Hf at the coincidence interface of Rh(111) with Ti-terminated TiN(111), one solute atom per 1.00 nm², matched at 16:13 surface cells, rotated by 13.9°, TiN strained by -0.4% and -0.4%
functional: RPBE
remark: the same calculation in r2SCAN missed its lab check; an idealized interface, with no sites tried inside the TiN; the conductor would break within itself first
Rice-Wang ΔW_sep per solute, solute retained on the cleaved TiN surface (< 0 embrittling): 3.58 eV

H at the coincidence interface of Cu(111) with two sheets of 2H-MoS2, 1.04 nm² of interface per solute atom, surface cell ratio 19:12, relative rotation 6.6°, residual MoS2 strain -0.2% / -0.2%
functional: r2SCAN+rVV10
remark: the same calculation in r2SCAN missed its lab check; an idealized interface, with no sites tried inside the MoS2; includes a transfer of charge that parted faces wouldn't have
Rice-Wang ΔW_sep per solute, solute retained on the cleaved MoS2 surface (< 0 embrittling): 1.25 eV
change in work of separation per unit area, solute on the MoS2 fracture surface: 0.19 J/m2